First-principles data

Si vacancy with added 3 H near the interface of pseudomorphic Si0.75Ge0.25 on Si(001), in the silicon, 3.4 Å away from interface 1
functional: HISS
remark: one site in one model; shallow levels aren't counted
thermodynamically stable charge state for EF at the Si0.75Ge0.25 valence band maximum: 0.00 e
stable defect charge state at EF = EC of Si0.75Ge0.25: -1 e

clean Pt(111) surface, As atom (bonded to 3 Pt of the surface) of reacted AsH3 (split into As (on Pt) and 3 × H (on Pt)), θ = 0.94 nm⁻²
functional: r²SCAN ΔSCF on r²SCAN+rVV10 geometries
remark: not checked against measurements; other products may be lower
EB(As 3d5/2) + Φ(adsorbate-free surface) − EB(As 3d5/2 of As bonded to 3 H in gas-phase AsH3): -2.16 eV
As 3d5/2 binding-energy shift excluding final-state relaxation, with the pre-adsorption surface work function added (reference: As bonded to 3 H in gas-phase AsH3): 2.13 eV
final-state (FS) term of the As 3d5/2 CLS (ref. As bound to 3 H in AsH3 gas, adsorbate-free surface WF added): -4.29 eV

polar orthorhombic (Pca21) Hf0.25Zr0.75O2 with Ba on 3.12% of the cation sites and compensating vacancies on 1.56% of the O sites, zero stress, single Zr24Hf7BaO63 SQS, homogeneous polarization switching via Pbcm, O ions crossing the cation planes
functional: r²SCAN+rVV10
transition-state cell volume normalized per cation site: 33.31 Å³
calculated energy band gap (at the transition state): 3.89 eV

cubic GaAs, V_As–Be_Ga complex, ground-state structure at each charge state q
functional: hybrid DFT (HSE06)
formation enthalpy change ΔHf of the defect (q = +2, EF = E_VBM) at -1.5% hydrostatic volumetric strain: 70 meV
formation enthalpy change ΔHf of the defect (q = +2, EF = E_VBM) at +1.5% hydrostatic volumetric strain: -76 meV
formation energy relative to the unstrained crystal at -2% biaxial strain in the (001) plane, most stable orientation, defect charge +2, Fermi energy at the valence band edge: 228 meV
formation energy relative to the unstrained crystal at +2% biaxial strain in the (001) plane, most stable orientation, defect charge +2, Fermi energy at the valence band edge: 125 meV
formation energy at -1% strain under [110] uniaxial stress relative to the unstrained crystal, charge state +2, energetically most favourable orientation, Fermi level at the valence band maximum: 136 meV
formation energy at +1% strain under [110] uniaxial stress relative to the unstrained crystal, charge state +2, energetically most favourable orientation, Fermi level at the valence band maximum: 30 meV

oxygen vacancy near the a-HfO2/a-Al2O3 interface, distance from interface 1 into the amorphous Al2O3: 1.9 Å
functional: TASK
remark: one site in one model; shallow levels aren't counted; a lower structure may be missing
stable charge state at the VBM of amorphous HfO2: 2 e
stable charge state with the Fermi level at the conduction band minimum of a-HfO2: 0.00 e

InP (F-43m, No. 216), ordered alloy with N substituting for 1 of 8 P atoms, electrically neutral F-43m cell of In8P7N, shear loading along [11-2] on (111), fully relaxed apart from the imposed shear
functional: DFT (r2SCAN)
strain along the plane normal under 21% shear: -0.5 %
strain along the plane normal under 24.5% shear: -0.8 %
strain along the plane normal under 28% shear: -1.2 %
strain along the plane normal under 31.5% shear: -1.5 %
strain along the plane normal under 33.2% shear: -1.6 %
strain along the plane normal under 35% shear: -1.7 %

GaF3(01-12) at its sixfold site, top Ga atom (originally bonded to 6 F) carrying 3 OCH3 (the surface has 3 F fewer), 2.01 nm² cell
functional: r²SCAN+rVV10
remark: a state may be metastable
Bader charge on Ga: 2.12 e
summed ligand Bader charge: -1.80 e
Δz of the Ga atom (positive outward): -0.06 Å
shortest Ga–surface bond length: 1.91 Å
number of remaining Ga–surface bonds: 3

AlN(0001) with 0.75 F per top-layer Al atom, surface Al atom (bonded to 3 N; 1.9 Å below the adsorbate-free surface's top heavy atom) beside intact adsorbed InMe3, θ = 1.00 nm⁻²
functional: r²SCAN ΔSCF on r²SCAN+rVV10 geometries
remark: its lab check passed, but had no case like this; the slab has an unscreened polarization field; partly dissociated, with a bond stretched by over 18%; the slab's own field lowers the top's lines by roughly 0.55 eV against the substrate's; its calibration, in a metal, may not carry over; at best metastable, as a reacted form is lower; a bond of the surface opens
Al 2p3/2 binding energy (referenced to the vacuum level of the adsorbate-free surface, calibrated to one measured line): 80.63 eV

MgCp2 adsorbed on α-cristobalite SiO2(101) with 4.9 F per nm², adsorbed without dissociation, 0.61/nm²
functional: r²SCAN+rVV10
remark: not checked against measurements
energy of adsorption, negative when adsorption is favorable: -0.46 eV

N dangling bond (backed by two Si and one Ga) near the interface of Si3N4 on the polar faces of GaN, depth 1.3 Å in a-Si3N4 from interface 1 with the Ga face (0001) of GaN
functional: hybrid DFT (HSE06)
remark: one site in one model; the carrier is trapped on other atoms nearby; involves a charge at which the stack's own anions bond to each other; this method missed its lab check
effective correlation energy U for defect charge q = 0: 0.06 eV

RuSi (Pm-3m, No. 221), K impurity, chemical potentials bounded by the elemental phases or spontaneous vacancy formation, competing compounds not considered
functional: optB86b-vdW on r²SCAN geometries
remark: the same calculation in r2SCAN missed its lab check; may not be converged with the cell's size; this route is in doubt
equilibrium Ea for Ru-vacancy-assisted diffusion from the ground-state site, Ru-rich: 6.75 eV
Ru-rich equilibrium activation enthalpy of diffusion via V_Si, with its most stable site as the zero of energy: 1.85 eV
Si-rich equilibrium activation enthalpy of diffusion via V_Ru, with its most stable site as the zero of energy: 4.95 eV
equilibrium Ea for Si-vacancy-assisted diffusion from the ground-state site, Si-rich: 2.45 eV

gas-phase electron-impact process MoCl5·py + e⁻ → MoCl4·py + Cl⁺ + 2 e⁻, py: pyridine
functional: B2GP-PLYP-D3(BJ)//ωB97X-D3(BJ)
remark: not checked against measurements
minimum energy thermochemically required for the reaction at 0 K: 14.92 eV

a-Ga2O3, O atom (bonded to 3 Ga; 3.13 Å from the defect) at an O vacancy holding two H (charge 0; as two H on metals; the missing O was bonded to 3 Ga; nearest metals Ga at 1.6 Å, Ga at 2.0 Å, Ga at 2.1 Å, Ga at 3.0 Å and Ga at 3.6 Å)
functional: DFT (r2SCAN)
remark: such values missed their lab check; a learned potential made the glass
¹⁷O quadrupole coupling C_Q (eQV_zz/h): 5.15 MHz
EFG asymmetry parameter η: 0.52

HfO2/SiO2 on Si(110), O vacancy (charge 0; 1.0 Å into the amorphous SiO2 from the SiO2/HfO2 interface nearest the channel's upper face; nearest its centre are Si at 1.4 Å, Hf at 2.2 Å and O at 2.5 Å) in a stack
functional: PBEsol on HSE06 geometries
remark: atoms' shifts narrowly missed their lab check; one small model of the interface
initial-state contribution to the defect-induced Hf 4f binding-energy shift of an atom 3.8 Å from the defect's center: 0.02 eV
initial-state contribution to the defect-induced O 1s binding-energy shift of an atom 4.0 Å from the defect's center: 0.09 eV
initial-state contribution to the defect-induced Hf 4f binding-energy shift of an atom 4.1 Å from the defect's center: -0.03 eV
initial-state contribution to the defect-induced Si 2p binding-energy shift of an atom 4.1 Å from the defect's center: -0.16 eV

reaction Cu(iPr-amd)* → Cu* + iPr-amd* on Al/Cu-terminated η2-CuAl(001) (axes b < c < a), iPr-amd: N,N'-diisopropylacetamidinate
functional: harmonic transition-state theory on r²SCAN+rVV10//rev-vdW-DF2
remark: the same calculation in rev-vdW-DF2 missed its lab check on barriers
decadic logarithm of the forward rate coefficient in s⁻¹ at 200 °C: 1.2
decadic logarithm of the forward rate coefficient in s⁻¹ at 300 °C: 3.2
decadic logarithm of the forward rate coefficient in s⁻¹ at 400 °C: 4.6
common logarithm of the rate constant of the back reaction in s⁻¹ per site, at 300 °C and unit coverages: 3.1
log10 γ at 300 °C, γ = reaction probability per gas-surface collision: 0.0

Hf(cyclo[CCHCHCHCH])Cp(NH) adsorbed on Hf/N-terminated HfN(100)
functional: optB88-vdW//rev-vdW-DF2
remark: the same calculation in rev-vdW-DF2 missed its lab check
ΔEf [Hf(s), CH4(g), NH3(g), H2(g) reference]: 6.30 eV

a-InGaZnO (In:Ga:Zn = 2:1:3), Ga atom (bonded to 5 O; to 4 O without the defect; 3.65 Å from the defect) at interstitial H (charge -1; as H on metal; nearest metals Zn at 1.6 Å, Zn at 1.7 Å, Ga at 2.5 Å, Zn at 2.5 Å and Ga at 3.0 Å)
functional: LAK on r²SCAN geometries
remark: such values missed their lab check; a learned potential made the glass; usually not the lowest form at this charge
⁷¹Ga quadrupolar coupling constant C_Q: 8.1 MHz

breaking of the silicon-silicon bond in Si(SiH3)F2-SiH3 (a molecular model of silicon) by the F⁻ ion in water, 6 additional explicit water molecules, 1 M etchant, associative pathway, not the lowest path found
functional: PBE0-D3(BJ)/SMD//B3LYP-D4
remark: this method missed its lab check
Gibbs energy of activation at 25 °C taken as the largest increase from the reactants or any preceding minimum: 63.7 kJ mol⁻¹

Zn ad-cluster of 2 atoms on Ir(111), unreacted adsorbed state
functional: DFT (PBEsol)
remark: the same calculation in r2SCAN+rVV10 missed its lab check
ΔE(upright or heaped − flat-lying): 1.24 eV

amorphous In-Ga-Zn oxide (In:Ga:Zn = 10:1:1), In atom (with a share of the trapped electrons; neighbours O at 2.19, 2.19, 2.20 and 2.24 Å; nearest metal In at 3.01 Å; 2.76 Å from the defect) at interstitial H (charge -1; as a hydroxyl; nearest metals Ga at 2.7 Å, Zn at 2.7 Å, In at 2.8 Å, In at 3.0 Å and In at 3.2 Å)
functional: r²SCAN ΔSCF
remark: not checked against measurements; a learned potential made the glass; it may ionize in a larger cell; metals trap two of the electrons, and in HSE06 such forms are almost never as stable as charge +1; includes a lasting rearrangement of the glass; without the cell's charged background, about 0.2 eV higher per unit of positive charge
indium 3d core-level binding energy minus its mean value in the film without defects: -0.29 eV

clean (-111)-oriented monoclinic ZrO2 surface, C atom (bonded to N and 3 C; one of 2 alike) of intact adsorbed SiH2(NHtBu)2, θ = 0.75 nm⁻²
functional: r²SCAN ΔSCF on r²SCAN+rVV10 geometries
remark: its lab check passed, but had no case like this
C 1s binding energy (referenced to the vacuum level of the adsorbate-free surface, calibrated to one measured line): 291.02 eV

MoSi2 (I4/mmm, No. 139), isolated 1.19 nm thick (101) slab, 12-atomic-layer slab, Si-terminated on both sides, unrelaxed spacing of 0.99 Å to the subsurface Mo layer, ordered H adlayer of 7.4 atoms/nm² on the top surface
functional: RPBE on rescaled r²SCAN geometries
remark: this method missed its lab check on elements' work functions
average work function of the top and bottom surfaces: 4.57 eV

diffusion of the pair of substitutional Si and a vacancy on Cu sites along the (112)[1-10] symmetric tilt grain boundary in θ-CuAl2
functional: DFT (r2SCAN)
remark: not checked against measurements; a path might leave an antisite behind; a lower path may exist
Em along [1-10]: 2.07 eV
Em along [11-1]: 1.94 eV
excess migration barrier over bulk for the easiest direction: 0.87 eV
migration barrier in the easiest direction minus the bulk's, plus the segregation energy: 0.44 eV

hydroxylated α-Al2O3(0001) slab carrying 15.3 bridging OH groups per square nanometre, reaction O-H* + As(NMe2)3 → O-As(NMe2)2* + HNMe2 (first ligand exchange), 1.37 nm² supercell
functional: HSE06-D3(BJ)//r²SCAN+rVV10
remark: r2SCAN+rVV10 missed its lab check on barriers
activation energy from the adsorbed state: 1.21 eV
TS energy relative to isolated reactants: 0.40 eV
reverse barrier from the adsorbed products: 0.01 eV